1. triclinic Ag1 F6 Na2 Pd1 in P1, no. 1: r2SCAN Ag 4d orbital occupancy per atom 9.8, band center ε_4d − E_VBM of occupied Ag states -1.80 eV, Pd 4d orbital occupancy per atom 8.0, band center ε_4d − E_VBM of occupied Pd states -3.48 eV, F 2p orbital occupancy per atom 5.7, band center ε_2p − E_VBM of occupied F states -4.56 eV
2. triclinic PbC4NH5S2 in P-1, no. 2: r2SCAN theoretical smallest direct gap 2.61 eV, theoretical E_g (with SOC) 2.15 eV
3. cubic Cl6 K2 Ta1 in Fm-3m, no. 225: r2SCAN+rVV10 theoretical E_g 0.20 eV
4. BaZrI6 in C2/m: r2SCAN+rVV10 E_form -1.38 eV per atom
5. tetragonal Am1 Bi1 O8 V2 in I-4m2, no. 119: HSE06 theoretical smallest direct gap 3.36 eV
6. tetragonal Al2 Zn1 Zr3 in P4/mmm, no. 123: r2SCAN R(450 nm) 50 %, R(550 nm) 49 %, R(633 nm) 51 %, R(650 nm) 52 %
7. tetragonal Co1 Fe4 Ir1 Si2 in P-4m2, no. 115: r2SCAN volume 11.5 A^3/atom
8. monoclinic Mg1 N2 Pa2 Sb2 in C2/m, no. 12: r2SCAN E_form -1.31 eV per atom